Relaxed structures from a DFT study of C on Si's site near the interface of SiO2 on 4H-SiC(11-20)

They can include metastable forms and reference structures, such as a clean host or a free molecule. Learned potentials proposed many of the starting structures, and made any amorphous part.

A periodic cell (C81H4O57Si105), relaxed in r2SCAN:
247
Lattice="10.6618 0 0 0 10.0772 0 0.455 0.5969 26.1351" pbc="T T T"
C 8.103 2.082 0.493
Si 2.718 0.16 0.573
C 2.784 2.086 0.563
C 4.521 7.084 0.644
C 9.995 7.319 0.648
Si 6.312 7.626 0.628
C 6.398 9.526 0.596
Si 8.13 0.152 0.71
Si 0.983 2.65 0.732
Si 6.317 2.708 0.741
C 0.893 4.557 0.732
Si 4.549 5.191 0.695
Si 9.882 5.406 0.711
C 0.976 9.505 0.707
C 6.317 4.585 0.787
Si 1.131 7.678 0.824
Si 5.408 0.158 2.131
Si 9.002 2.738 2.105
Si 0.09 0.177 2.212
C 5.436 2.044 2.233
C 0.098 2.065 2.234
Si 3.669 2.674 2.16
C 3.654 4.559 2.212
C 9.008 4.645 2.218
C 7.239 7.118 2.19
Si 3.677 7.721 2.222
Si 9.015 7.788 2.204
C 3.617 9.626 2.154
C 8.985 9.666 2.247
Si 1.878 5.174 2.251
Si 7.224 5.232 2.275
C 1.935 7.046 2.324
Si 2.772 0.176 3.726
C 2.772 2.068 3.72
C 8.111 2.106 3.698
C 4.576 7.111 3.749
C 9.89 7.122 3.747
Si 6.347 7.742 3.737
C 1 9.619 3.746
C 6.32 9.627 3.702
Si 8.092 0.211 3.751
Si 0.991 2.69 3.77
Si 6.326 2.693 3.759
C 0.993 4.572 3.788
C 6.324 4.584 3.785
Si 4.55 5.209 3.756
Si 9.886 5.222 3.77
Si 1.009 7.729 3.792
Si 0.11 0.179 5.293
Si 5.439 0.177 5.268
C 0.109 2.07 5.305
C 5.445 2.071 5.297
Si 3.665 2.693 5.274
Si 8.997 2.706 5.272
C 3.667 4.584 5.297
C 8.999 4.593 5.303
Si 1.891 5.213 5.314
Si 7.22 5.219 5.311
C 1.897 7.109 5.321
C 7.227 7.116 5.285
Si 3.675 7.734 5.289
Si 8.999 7.745 5.289
C 3.664 9.623 5.273
C 8.988 9.637 5.287
Si 2.781 0.178 6.823
Si 8.11 0.183 6.83
C 2.78 2.073 6.82
C 8.111 2.079 6.822
Si 1.002 2.697 6.846
Si 6.333 2.698 6.839
C 6.337 4.588 6.848
Si 4.561 5.216 6.837
Si 9.893 5.221 6.839
C 4.565 7.112 6.826
C 9.894 7.118 6.83
Si 1.01 7.738 6.85
Si 6.341 7.739 6.826
C 1.002 9.627 6.835
C 6.333 9.627 6.817
C 1.006 4.586 6.853
C 5.448 2.075 8.383
C 10.778 2.077 8.394
Si 3.669 2.696 8.365
Si 9.001 2.701 8.372
C 3.678 4.585 8.379
C 9.009 4.59 8.377
Si 1.902 5.218 8.39
Si 7.232 5.22 8.381
C 1.904 7.114 8.385
C 7.235 7.115 8.366
Si 3.682 7.735 8.366
Si 9.011 7.741 8.373
C 3.671 9.624 8.366
C 9.001 9.63 8.37
Si 5.448 10.256 8.367
Si 10.779 10.259 8.381
C 2.781 2.07 9.899
C 8.113 2.077 9.916
Si 1.006 2.701 9.943
Si 6.336 2.698 9.929
C 1.021 4.589 9.935
C 6.352 4.588 9.925
Si 4.575 5.215 9.919
Si 9.907 5.22 9.912
C 4.58 7.109 9.895
C 9.912 7.116 9.909
Si 1.023 7.741 9.925
Si 6.356 7.739 9.908
C 1.004 9.633 9.925
C 6.337 9.629 9.911
Si 2.784 10.253 9.912
Si 8.115 10.258 9.912
Si 3.663 2.691 11.434
C 9.03 4.591 11.45
C 7.273 7.117 11.44
Si 3.7 7.724 11.432
C 9.002 9.634 11.45
C 5.441 2.078 11.478
C 10.77 2.092 11.51
Si 8.998 2.703 11.456
C 3.692 4.574 11.46
Si 1.925 5.221 11.474
Si 7.251 5.219 11.459
C 1.924 7.116 11.459
Si 9.046 7.747 11.454
C 3.673 9.615 11.454
Si 5.439 10.263 11.455
Si 10.779 10.269 11.473
C 2.736 2.047 12.919
C 4.646 7.05 12.912
C 8.082 2.059 12.99
Si 6.329 2.7 13.036
C 6.377 4.584 13.018
Si 4.596 5.172 13.008
Si 9.95 5.242 12.967
C 9.954 7.125 13
Si 1.076 7.755 13.019
Si 6.383 7.751 12.961
C 0.999 9.631 13.012
C 6.303 9.642 12.991
Si 2.767 10.243 12.995
Si 8.083 10.238 12.986
Si 1.017 2.737 13.066
C 1.081 4.635 13.051
Si 3.568 2.606 14.445
Si 8.971 2.742 14.44
Si 3.87 7.691 14.425
C 9.039 4.621 14.477
Si 7.291 5.315 14.496
C 7.267 7.176 14.511
Si 9.027 7.712 14.529
C 3.725 9.533 14.493
C 8.99 9.569 14.467
Si 10.698 10.229 14.516
C 10.715 2.047 14.591
C 5.357 2.051 14.568
C 3.728 4.511 14.6
Si 1.993 5.338 14.609
C 2.079 7.22 14.553
Si 5.453 10.233 14.59
H 8.497 9.946 15.371
H 2.869 2.092 15.639
O 0.962 5.058 15.836
O 4.785 7.285 15.764
O 3.063 9.495 15.821
O 6.213 9.487 15.849
O 5.477 2.705 15.881
O 6.449 5.019 15.863
Si 10.015 5.317 15.92
O 9.71 6.93 15.852
O 0.56 9.481 15.871
O 8.435 2.348 15.957
O 0.324 2.434 16.004
Si 5.002 4.297 15.996
Si 6.327 7.842 16.008
Si 1.786 8.426 15.984
Si 9.662 2.804 16.949
O 9.592 4.426 17.222
O 4.41 4.633 17.448
O 1.661 7.657 17.392
O 7.026 7.539 17.461
O 9.631 2.05 18.344
Si 4.643 4.283 18.999
Si 1.808 7.807 18.992
Si 7.269 8.119 18.983
O 8.731 8.825 19.137
O 3.4 8.037 19.202
O 5.964 9.064 19.196
O 4.074 2.818 19.281
O 6.212 4.318 19.371
O 0.734 8.919 19.493
O 3.799 10.432 19.614
Si 9.351 2.12 19.931
O 3.861 5.328 19.923
O 1.501 6.465 19.857
Si 4.493 9.023 19.862
Si 3.361 1.745 20.222
O 1.768 1.986 20.209
O 7.81 2.447 20.25
O 7.274 7.068 20.21
Si 9.949 9.215 20.171
O 9.767 0.695 20.52
O 10.242 3.247 20.669
Si 6.933 3.718 20.696
Si 2.567 5.691 20.811
Si 1.05 2.979 21.267
O 1.844 4.378 21.39
O 7.816 4.867 21.393
O 4.659 8.64 21.421
O 9.924 8.517 21.634
Si 7.311 6.372 21.674
O 3.749 1.796 21.786
O 5.822 3.301 21.774
O 3.129 6.577 22.049
O 5.799 6.411 22.269
Si 4.501 7.371 22.408
Si 5.021 2.231 22.659
O 1.018 2.298 22.747
O 8.307 6.989 22.802
O 5.939 0.947 22.944
Si 9.115 8.385 23.035
O 8.005 9.537 23.21
Si 7.193 0.658 23.912
O 8.141 1.975 23.937
O 4.447 7.923 23.916
O 4.531 2.884 24.039
O 10.041 3.775 24.025
Si 0.854 3.124 24.125
O 2.216 4.017 24.31
O 10.178 8.351 24.303
O 7.574 4.521 24.417
Si 8.654 3.288 24.735
Si 3.621 3.663 25.104
O 7.383 7.398 25.428
Si 3.945 8.362 25.367
O 6.469 10.491 25.363
O 4.299 5.093 25.508
Si 7.729 5.782 25.465
C 10.247 8.97 25.547
O 0.743 9.86 25.526
O 3.831 10.003 25.452
O 0.755 2.433 25.595
O 9.344 5.668 25.621
O 9.164 9.826 25.65
H 5.998 2.866 25.717
O 2.453 7.756 25.659
H 1.894 5.538 26.003

A periodic cell (C81H4O57Si105, charge +1, net moment 1 μB), relaxed in r2SCAN:
247
Lattice="10.6618 0 0 0 10.0772 0 0.455 0.5969 26.1351" pbc="T T T"
C 8.108 2.1 0.508
C 6.467 9.501 0.545
Si 2.777 0.153 0.578
C 2.805 2.058 0.562
C 4.533 7.074 0.639
Si 6.331 7.605 0.635
Si 8.143 0.215 0.72
Si 1.003 2.591 0.739
Si 6.318 2.711 0.75
Si 4.558 5.182 0.712
C 1.009 9.504 0.701
C 0.916 4.466 0.765
C 6.326 4.583 0.799
Si 9.901 5.241 0.845
Si 1.117 7.637 0.79
C 10.077 7.053 0.953
Si 5.441 0.133 2.134
C 3.647 9.6 2.148
Si 0.081 0.152 2.217
C 0.099 2.022 2.236
C 5.448 2.02 2.232
Si 3.679 2.652 2.171
Si 8.996 2.689 2.156
C 3.666 4.539 2.223
C 7.228 7.082 2.209
Si 3.69 7.696 2.224
C 8.985 9.626 2.218
C 8.984 4.553 2.293
Si 1.888 5.141 2.263
Si 7.219 5.194 2.308
C 1.94 7.031 2.305
Si 8.989 7.736 2.258
Si 2.784 0.15 3.727
C 2.777 2.041 3.72
C 8.107 2.052 3.718
C 1.007 9.582 3.725
C 6.324 9.592 3.704
Si 8.093 0.168 3.763
Si 0.996 2.66 3.779
Si 6.327 2.66 3.777
C 0.997 4.544 3.796
C 6.321 4.55 3.806
Si 4.55 5.179 3.776
Si 9.885 5.182 3.813
C 4.572 7.081 3.754
C 9.885 7.087 3.792
Si 1.008 7.691 3.794
Si 6.34 7.708 3.758
Si 0.112 0.148 5.294
Si 5.438 0.148 5.278
C 0.111 2.039 5.306
C 5.442 2.04 5.303
Si 3.665 2.665 5.286
Si 8.996 2.67 5.293
C 3.664 4.555 5.307
C 8.995 4.556 5.329
Si 1.891 5.183 5.329
Si 7.218 5.187 5.334
C 1.895 7.08 5.321
C 7.223 7.084 5.297
Si 3.672 7.705 5.299
Si 8.995 7.712 5.325
C 3.663 9.594 5.271
C 8.991 9.601 5.287
C 2.778 2.045 6.823
C 8.108 2.047 6.831
C 4.561 7.084 6.829
C 9.892 7.087 6.849
Si 6.335 7.71 6.84
C 1.001 9.597 6.83
C 6.33 9.598 6.818
Si 2.779 10.228 6.828
Si 8.107 10.232 6.838
Si 1 2.669 6.856
Si 6.33 2.669 6.852
C 1.004 4.557 6.86
C 6.333 4.558 6.859
Si 4.558 5.189 6.85
Si 9.89 5.19 6.863
Si 1.007 7.708 6.857
C 5.443 2.048 8.387
C 10.773 2.05 8.396
Si 3.665 2.67 8.373
Si 8.997 2.675 8.384
C 3.673 4.559 8.384
C 9.004 4.562 8.389
Si 1.898 5.192 8.4
Si 7.228 5.193 8.395
C 1.9 7.088 8.386
C 7.231 7.089 8.373
Si 3.676 7.71 8.373
Si 9.006 7.714 8.388
C 3.667 9.598 8.365
C 8.997 9.603 8.372
Si 5.443 10.231 8.374
Si 10.774 10.234 8.384
C 2.775 2.046 9.9
C 8.107 2.053 9.919
Si 1.001 2.677 9.948
Si 6.33 2.675 9.937
C 1.015 4.565 9.939
C 6.345 4.564 9.931
Si 4.57 5.191 9.926
Si 9.902 5.196 9.923
C 4.575 7.085 9.896
C 9.907 7.092 9.917
Si 1.017 7.717 9.929
Si 6.35 7.715 9.915
C 0.999 9.609 9.923
C 6.331 9.605 9.912
Si 2.777 10.23 9.915
Si 8.109 10.235 9.917
Si 3.657 2.67 11.437
C 7.267 7.095 11.442
Si 3.692 7.703 11.433
C 5.433 2.057 11.48
C 10.763 2.071 11.509
Si 8.992 2.682 11.461
C 3.685 4.552 11.461
C 9.023 4.569 11.454
Si 1.919 5.2 11.479
Si 7.245 5.198 11.465
C 1.917 7.094 11.458
Si 9.039 7.726 11.46
C 3.666 9.593 11.453
C 8.996 9.612 11.451
Si 5.431 10.242 11.457
Si 10.772 10.248 11.475
C 2.728 2.027 12.919
C 4.639 7.029 12.907
C 8.073 2.04 12.99
Si 6.321 2.682 13.04
C 6.37 4.565 13.021
Si 4.588 5.152 13.008
Si 9.943 5.224 12.97
C 9.946 7.107 13.002
Si 1.066 7.736 13.016
Si 6.374 7.733 12.96
C 0.991 9.612 13.011
C 6.296 9.623 12.99
Si 2.758 10.224 12.993
Si 8.074 10.221 12.988
Si 1.01 2.718 13.065
C 1.073 4.615 13.052
Si 3.558 2.588 14.446
Si 8.963 2.727 14.436
Si 3.858 7.674 14.415
C 9.032 4.607 14.477
Si 7.284 5.298 14.496
C 2.07 7.202 14.543
C 7.257 7.159 14.509
Si 9.016 7.699 14.529
C 3.717 9.516 14.487
C 8.981 9.554 14.467
Si 10.689 10.212 14.516
C 5.347 2.035 14.57
C 10.707 2.031 14.588
C 3.718 4.494 14.596
Si 1.985 5.321 14.607
Si 5.443 10.218 14.588
H 8.488 9.932 15.371
H 2.857 2.076 15.639
O 0.954 5.049 15.836
O 4.767 7.264 15.754
O 3.054 9.478 15.813
O 6.2 9.469 15.846
O 5.464 2.693 15.883
O 6.441 5.004 15.864
Si 10.008 5.311 15.916
O 9.699 6.923 15.855
O 0.552 9.462 15.871
O 8.425 2.339 15.954
O 0.316 2.427 15.998
Si 4.991 4.287 15.987
Si 6.305 7.823 15.993
Si 1.778 8.407 15.968
Si 9.654 2.807 16.933
O 9.582 4.425 17.22
O 4.392 4.644 17.433
O 1.668 7.624 17.372
O 6.978 7.523 17.458
O 9.624 2.067 18.336
Si 7.242 8.177 18.934
Si 4.619 4.315 18.984
Si 1.796 7.845 18.96
O 8.695 8.923 18.993
O 3.388 8.062 19.19
O 5.934 9.113 19.172
O 4.142 2.814 19.267
O 6.177 4.434 19.393
O 0.722 9.001 19.377
O 3.731 10.452 19.655
Si 9.319 2.175 19.91
O 3.763 5.312 19.895
O 1.456 6.557 19.893
Si 4.469 9.058 19.851
Si 9.923 9.296 20.005
Si 3.348 1.801 20.206
O 1.763 2.098 20.178
O 7.778 2.515 20.218
O 7.322 7.18 20.211
O 9.731 0.739 20.49
O 10.203 3.286 20.677
Si 6.921 3.796 20.682
Si 2.516 5.739 20.814
Si 1.019 3.042 21.26
O 1.76 4.462 21.436
O 7.835 4.932 21.373
O 9.856 8.53 21.44
O 4.659 8.669 21.409
Si 7.326 6.432 21.643
O 3.718 1.897 21.777
O 5.834 3.376 21.789
O 3.139 6.601 22.042
O 5.819 6.452 22.241
Si 4.509 7.395 22.386
Si 5 2.308 22.636
O 0.997 2.327 22.736
O 8.322 7.073 22.789
Si 9.055 8.508 22.818
O 5.892 1.001 22.918
O 7.976 9.637 23.123
Si 7.146 0.727 23.871
O 8.113 2.028 23.93
O 4.468 7.924 23.907
O 4.543 2.917 24.046
O 10.285 8.787 23.998
Si 0.865 3.149 24.119
O 10.052 3.805 24.054
O 2.223 4.031 24.321
O 7.608 4.572 24.427
Si 8.658 3.322 24.74
C 10.382 9.615 24.991
Si 3.625 3.672 25.115
O 6.492 10.463 25.33
O 7.431 7.412 25.436
Si 3.957 8.341 25.357
O 0.908 9.937 25.361
O 3.846 9.984 25.449
O 4.297 5.097 25.529
Si 7.767 5.8 25.505
O 9.326 10.117 25.494
O 0.769 2.41 25.574
O 2.445 7.75 25.622
H 6.023 2.866 25.71
O 9.382 5.695 25.692
H 1.85 5.49 26.017

A periodic cell (C81H4O57Si105, charge +1, net moment 1 μB), relaxed in r2SCAN:
247
Lattice="10.6618 0 0 0 10.0772 0 0.455 0.5969 26.1351" pbc="T T T"
C 8.12 2.042 0.493
Si 2.88 0.219 0.65
C 2.838 2.12 0.573
C 4.518 7.068 0.635
C 9.87 7.229 0.62
Si 6.3 7.592 0.646
Si 1.029 7.692 0.569
C 6.445 9.486 0.591
Si 8.158 0.126 0.728
Si 1.007 2.612 0.74
C 0.883 4.521 0.725
Si 4.546 5.178 0.696
Si 9.856 5.295 0.744
Si 6.321 2.677 0.75
C 6.311 4.555 0.797
C 1.12 9.748 0.845
Si 9.005 2.711 2.132
Si 5.468 0.148 2.178
Si 3.686 2.696 2.183
C 3.643 4.584 2.214
C 8.991 4.61 2.245
Si 1.859 5.206 2.218
C 1.855 7.128 2.187
C 7.224 7.098 2.206
Si 3.656 7.732 2.197
Si 8.988 7.766 2.244
C 3.702 9.632 2.2
Si 0.098 0.196 2.305
C 5.453 2.037 2.251
C 0.108 2.072 2.256
Si 7.211 5.209 2.293
C 9.005 9.643 2.255
C 2.784 2.078 3.728
C 8.118 2.09 3.713
C 4.548 7.112 3.737
C 9.886 7.115 3.745
C 6.35 9.614 3.733
Si 2.8 0.186 3.753
Si 8.108 0.199 3.781
Si 1.006 2.708 3.786
Si 6.334 2.688 3.781
C 1 4.596 3.776
C 6.316 4.579 3.798
Si 4.541 5.214 3.767
Si 9.886 5.214 3.788
Si 1.002 7.743 3.76
Si 6.331 7.731 3.755
C 1.02 9.629 3.788
Si 0.127 0.185 5.329
Si 5.451 0.175 5.295
C 0.12 2.079 5.314
C 5.451 2.068 5.31
Si 3.673 2.696 5.293
Si 9.005 2.703 5.292
C 3.666 4.585 5.303
C 8.998 4.59 5.312
Si 1.894 5.221 5.317
Si 7.218 5.215 5.327
C 1.893 7.115 5.292
C 7.222 7.111 5.291
Si 3.671 7.737 5.294
Si 8.998 7.741 5.303
C 3.676 9.626 5.29
C 9.006 9.633 5.301
Si 2.789 0.18 6.844
Si 8.117 0.181 6.849
C 2.785 2.074 6.829
C 8.117 2.076 6.831
Si 4.561 5.216 6.849
C 4.563 7.112 6.825
C 9.894 7.116 6.832
Si 1.011 7.738 6.846
Si 6.34 7.736 6.84
C 6.341 9.624 6.831
Si 1.008 2.702 6.862
Si 6.338 2.696 6.857
C 1.009 4.59 6.853
C 6.337 4.585 6.857
Si 9.894 5.219 6.853
C 1.011 9.627 6.854
C 5.451 2.073 8.392
C 10.781 2.077 8.402
Si 3.673 2.696 8.379
Si 9.005 2.7 8.387
C 3.678 4.585 8.384
C 9.01 4.589 8.384
Si 1.903 5.218 8.398
Si 7.233 5.218 8.395
C 1.904 7.114 8.379
C 7.236 7.113 8.372
Si 3.681 7.735 8.374
Si 9.012 7.739 8.384
C 3.676 9.623 8.377
C 9.006 9.628 8.381
Si 5.452 10.255 8.385
Si 10.783 10.259 8.4
C 2.782 2.068 9.906
C 8.114 2.075 9.924
Si 6.338 2.697 9.943
C 1.021 4.588 9.939
C 6.351 4.586 9.933
Si 4.575 5.213 9.929
Si 9.907 5.219 9.923
C 4.58 7.108 9.898
C 9.912 7.114 9.914
Si 1.023 7.739 9.93
Si 6.356 7.737 9.918
C 1.006 9.631 9.935
C 6.339 9.627 9.921
Si 2.785 10.252 9.926
Si 8.116 10.257 9.925
Si 1.008 2.7 9.955
Si 3.664 2.689 11.444
C 7.272 7.114 11.445
Si 3.698 7.722 11.438
C 5.441 2.076 11.486
C 10.77 2.09 11.516
Si 8.998 2.701 11.469
C 3.69 4.572 11.465
C 9.028 4.589 11.458
Si 1.923 5.22 11.482
Si 7.25 5.217 11.47
C 1.922 7.114 11.46
Si 9.044 7.744 11.463
C 3.673 9.612 11.462
C 9.002 9.631 11.459
Si 5.438 10.261 11.466
Si 10.778 10.267 11.485
C 2.734 2.044 12.924
C 4.643 7.047 12.913
C 8.081 2.056 13
Si 6.328 2.698 13.047
C 6.374 4.581 13.026
Si 4.593 5.169 13.014
Si 9.946 5.239 12.978
C 9.951 7.122 13.007
Si 6.38 7.749 12.965
Si 1.071 7.752 13.022
C 0.996 9.628 13.019
C 6.301 9.639 12.998
Si 2.763 10.241 13.004
Si 8.08 10.236 12.996
Si 1.016 2.734 13.073
C 1.078 4.632 13.056
Si 3.862 7.689 14.424
Si 3.564 2.603 14.452
Si 8.969 2.738 14.452
C 9.033 4.617 14.488
Si 7.285 5.31 14.507
C 7.263 7.171 14.511
Si 9.023 7.708 14.537
C 3.721 9.531 14.499
C 8.987 9.565 14.476
Si 10.694 10.226 14.523
C 5.354 2.049 14.577
C 10.715 2.044 14.597
C 3.722 4.508 14.602
Si 1.988 5.335 14.614
C 2.074 7.217 14.553
Si 5.449 10.232 14.598
H 8.493 9.943 15.379
H 2.864 2.089 15.645
O 0.958 5.056 15.842
O 4.774 7.277 15.762
O 3.059 9.488 15.828
O 5.471 2.705 15.89
O 6.436 5.021 15.873
Si 10.012 5.312 15.931
O 9.703 6.926 15.862
O 0.556 9.479 15.879
O 6.207 9.48 15.854
O 8.44 2.341 15.972
O 0.33 2.429 16.01
Si 4.989 4.297 15.999
Si 6.315 7.834 15.995
Si 1.779 8.422 15.982
Si 9.672 2.796 16.956
O 9.597 4.417 17.235
O 4.37 4.627 17.446
O 7.01 7.52 17.446
O 1.645 7.645 17.386
O 9.655 2.034 18.352
Si 4.599 4.238 18.986
Si 1.791 7.755 18.983
Si 7.223 8.088 18.963
O 3.384 7.976 19.21
O 8.699 8.755 19.172
O 5.936 9.058 19.178
O 4.027 2.77 19.257
O 6.175 4.244 19.334
O 0.716 8.855 19.521
O 3.736 10.382 19.616
O 1.477 6.401 19.827
Si 4.466 8.988 19.845
Si 9.34 2.072 19.93
O 3.842 5.262 19.96
Si 3.315 1.706 20.207
O 1.725 1.961 20.211
O 7.788 2.373 20.223
O 7.165 7.007 20.164
Si 9.929 9.165 20.169
O 9.748 0.641 20.52
Si 6.901 3.641 20.648
O 10.196 3.193 20.72
Si 2.531 5.652 20.81
Si 1.02 2.945 21.282
O 7.765 4.805 21.348
O 1.799 4.352 21.416
O 4.657 8.603 21.404
Si 7.191 6.284 21.603
O 5.8 3.239 21.742
O 9.892 8.476 21.661
O 3.709 1.762 21.777
O 3.057 6.58 22.042
O 5.697 6.311 22.23
Si 4.452 7.339 22.384
Si 4.98 2.204 22.639
O 8.163 6.935 22.739
O 1.025 2.254 22.765
O 5.893 0.917 22.955
Si 8.968 8.3 22.956
O 7.965 9.503 23.25
Si 7.147 0.65 23.911
O 8.139 1.931 23.945
O 4.472 7.927 23.889
O 4.527 2.876 24.026
O 10.05 3.729 24.044
Si 0.87 3.085 24.135
O 2.214 4 24.328
O 7.566 4.478 24.417
O 9.923 8.068 24.366
Si 8.656 3.253 24.732
Si 3.639 3.672 25.096
Si 3.959 8.33 25.346
O 6.472 10.466 25.379
O 4.312 5.105 25.489
Si 7.713 5.73 25.476
O 7.403 7.362 25.451
O 3.838 9.965 25.521
O 0.785 2.377 25.604
O 9.327 5.589 25.64
O 2.473 7.65 25.564
C 9.806 8.566 25.56
O 9.291 9.752 25.625
H 6.004 2.834 25.725
O 1.177 9.749 25.807
H 1.852 5.507 25.979

A periodic cell (C81H4O57Si105, charge +2), relaxed in r2SCAN:
247
Lattice="10.6618 0 0 0 10.0772 0 0.455 0.5969 26.1351" pbc="T T T"
C 8.109 2.102 0.507
C 6.466 9.505 0.542
Si 2.778 0.156 0.573
C 2.808 2.059 0.56
C 4.532 7.075 0.639
Si 6.328 7.611 0.63
Si 8.142 0.218 0.716
Si 1.005 2.587 0.734
Si 6.32 2.715 0.745
Si 4.56 5.183 0.709
C 1.009 9.507 0.697
C 0.918 4.462 0.765
C 6.329 4.587 0.796
Si 1.124 7.646 0.788
Si 9.907 5.236 0.856
C 10.099 7.044 1.011
Si 5.44 0.137 2.129
C 3.646 9.602 2.146
Si 0.081 0.153 2.214
C 0.099 2.021 2.235
C 5.448 2.023 2.23
Si 3.679 2.652 2.166
Si 8.995 2.685 2.152
C 3.666 4.539 2.223
C 7.224 7.083 2.21
Si 3.694 7.702 2.216
C 8.982 9.631 2.219
C 8.98 4.55 2.297
Si 1.888 5.135 2.261
Si 7.217 5.192 2.306
C 1.939 7.027 2.313
Si 8.975 7.748 2.256
Si 2.783 0.151 3.724
C 2.776 2.041 3.719
C 8.105 2.053 3.719
C 1.005 9.582 3.725
C 6.321 9.593 3.703
Si 8.088 0.171 3.761
Si 0.996 2.657 3.776
Si 6.325 2.661 3.774
C 0.995 4.542 3.796
C 6.319 4.551 3.806
Si 4.547 5.178 3.774
Si 9.884 5.174 3.811
C 4.565 7.08 3.754
C 9.89 7.079 3.793
Si 1.009 7.693 3.796
Si 6.335 7.711 3.755
Si 0.11 0.148 5.292
Si 5.435 0.15 5.275
C 0.108 2.038 5.306
C 5.44 2.041 5.302
Si 3.662 2.665 5.283
Si 8.994 2.669 5.29
C 3.662 4.555 5.307
C 8.992 4.556 5.331
Si 1.889 5.182 5.327
Si 7.215 5.186 5.331
C 1.894 7.079 5.323
C 7.217 7.085 5.297
Si 3.669 7.707 5.297
Si 8.982 7.719 5.323
C 3.66 9.595 5.271
C 8.987 9.603 5.287
Si 8.103 0.157 6.837
C 2.775 2.045 6.822
C 8.105 2.048 6.831
Si 6.327 2.67 6.848
Si 4.555 5.189 6.847
C 4.558 7.084 6.83
C 9.89 7.085 6.842
Si 6.33 7.712 6.839
C 0.998 9.598 6.83
C 6.327 9.599 6.819
Si 2.776 10.229 6.825
Si 0.998 2.668 6.852
C 1.001 4.557 6.86
C 6.33 4.558 6.86
Si 9.888 5.189 6.859
Si 1.006 7.71 6.855
C 5.439 2.048 8.386
C 10.77 2.051 8.396
Si 3.662 2.671 8.368
Si 8.995 2.676 8.38
C 3.67 4.56 8.384
C 9.001 4.563 8.39
Si 1.896 5.192 8.396
Si 7.226 5.195 8.391
C 1.897 7.089 8.386
C 7.228 7.089 8.372
Si 3.673 7.711 8.371
Si 9.001 7.718 8.386
C 3.664 9.599 8.366
C 8.994 9.604 8.372
Si 5.44 10.231 8.372
Si 10.772 10.235 8.382
C 2.77 2.046 9.899
C 8.103 2.053 9.921
Si 0.996 2.679 9.943
Si 6.329 2.677 9.929
C 1.013 4.566 9.939
C 6.343 4.564 9.932
Si 4.567 5.193 9.921
Si 9.901 5.198 9.919
C 4.573 7.086 9.897
C 9.906 7.092 9.913
Si 1.016 7.719 9.927
Si 6.348 7.716 9.914
C 0.997 9.61 9.923
C 6.33 9.605 9.913
Si 2.775 10.23 9.912
Si 8.107 10.235 9.916
Si 3.652 2.673 11.428
C 7.267 7.094 11.443
Si 3.691 7.704 11.432
C 5.428 2.055 11.478
C 10.76 2.072 11.511
Si 8.988 2.684 11.457
C 3.684 4.554 11.462
C 9.022 4.57 11.456
Si 1.917 5.203 11.475
Si 7.246 5.199 11.46
C 1.917 7.096 11.458
Si 9.039 7.727 11.459
C 3.666 9.594 11.454
C 8.995 9.613 11.451
Si 5.43 10.239 11.455
Si 10.771 10.249 11.473
C 2.728 2.028 12.918
C 4.64 7.033 12.91
C 8.067 2.038 12.997
Si 6.317 2.685 13.018
C 6.368 4.561 13.022
Si 4.589 5.155 13.004
Si 9.944 5.227 12.971
C 9.947 7.11 13.002
Si 1.068 7.739 13.015
Si 6.379 7.729 12.962
C 0.991 9.615 13.011
C 6.298 9.62 12.989
Si 2.758 10.226 12.99
Si 8.079 10.218 12.989
Si 1.004 2.723 13.062
C 1.075 4.618 13.052
Si 3.542 2.601 14.441
Si 8.962 2.73 14.441
Si 3.867 7.669 14.424
C 9.035 4.608 14.479
Si 7.291 5.295 14.498
C 2.076 7.213 14.544
C 7.259 7.156 14.514
Si 9.02 7.698 14.533
C 3.714 9.527 14.497
C 8.982 9.554 14.47
Si 10.692 10.214 14.518
C 5.347 2.027 14.594
C 10.708 2.033 14.588
C 3.72 4.495 14.596
Si 1.985 5.327 14.607
Si 5.466 10.204 14.591
H 8.492 9.933 15.376
H 2.863 2.08 15.644
O 0.959 5.056 15.836
O 4.771 7.261 15.761
O 3.059 9.489 15.807
O 5.489 2.688 15.861
O 6.445 4.988 15.862
Si 10.012 5.313 15.923
O 9.705 6.924 15.855
O 0.558 9.471 15.873
O 6.207 9.461 15.852
O 8.43 2.338 15.957
O 0.318 2.432 15.99
Si 4.987 4.296 15.991
Si 6.314 7.815 16.008
Si 1.779 8.414 15.979
Si 9.659 2.806 16.941
O 9.586 4.424 17.221
O 4.386 4.621 17.433
O 1.677 7.628 17.374
O 6.986 7.512 17.465
O 9.638 2.059 18.336
Si 7.243 8.175 18.945
Si 4.615 4.303 18.994
Si 1.797 7.844 18.969
O 8.696 8.919 18.993
O 3.391 8.053 19.194
O 5.931 9.108 19.163
O 4.153 2.797 19.266
O 6.174 4.439 19.391
O 0.722 9.001 19.374
O 3.722 10.442 19.661
Si 9.319 2.171 19.911
O 3.745 5.296 19.89
O 1.45 6.555 19.894
Si 4.47 9.053 19.855
Si 9.923 9.292 20.008
Si 3.347 1.795 20.211
O 1.765 2.105 20.177
O 7.777 2.517 20.199
O 7.319 7.181 20.22
O 9.727 0.735 20.492
O 10.2 3.283 20.676
Si 6.923 3.795 20.677
Si 2.508 5.736 20.817
Si 1.016 3.042 21.261
O 1.75 4.465 21.447
O 7.838 4.928 21.371
O 9.858 8.524 21.441
O 4.672 8.662 21.41
Si 7.327 6.426 21.649
O 3.716 1.895 21.781
O 5.835 3.371 21.781
O 3.14 6.599 22.038
O 5.821 6.441 22.248
Si 4.512 7.388 22.385
Si 5.002 2.306 22.634
O 0.989 2.325 22.737
O 8.322 7.068 22.795
Si 9.056 8.503 22.818
O 5.895 1 22.916
O 7.982 9.636 23.127
Si 7.148 0.727 23.867
O 8.117 2.029 23.93
O 4.466 7.919 23.906
O 4.551 2.92 24.045
O 10.287 8.782 24.002
Si 0.868 3.149 24.118
O 10.059 3.816 24.069
O 2.225 4.029 24.321
O 7.623 4.579 24.433
Si 8.662 3.322 24.737
C 10.384 9.612 24.99
Si 3.629 3.673 25.11
O 6.492 10.467 25.329
O 7.426 7.421 25.433
Si 3.958 8.341 25.352
O 0.911 9.935 25.359
O 3.844 9.982 25.448
O 4.298 5.099 25.529
Si 7.773 5.812 25.504
O 9.33 10.113 25.498
O 0.771 2.405 25.573
O 2.446 7.746 25.627
H 6.024 2.869 25.706
O 9.392 5.741 25.696
H 1.849 5.487 26.014
